Sn2Ge3S2Se3 (space group R3m) | MACE-MPA-0 (machine-learned potential) (remark: doubtful: the cell is unstable against strain in DFT) | bulk modulus: 28 GPa
GeHf2C3 (space group P3m1) | DFT-LDA (remark: doubtful) | electron effective mass: 0.55 m_e
SnCuAgZr (space group F-43m), at the lattice parameters of ZrRhCuSn | rev-vdW-DF2 | density of states within about 0.2 eV of the Fermi level: 0.468 states/eV per atom | mean Fermi velocity: 4.529 10⁵ m/s
Zn4SSe2Te (space group I-42m), -1% uniaxial deformation along [001] | DFT-LDA | calculated smallest direct gap: 1.277 eV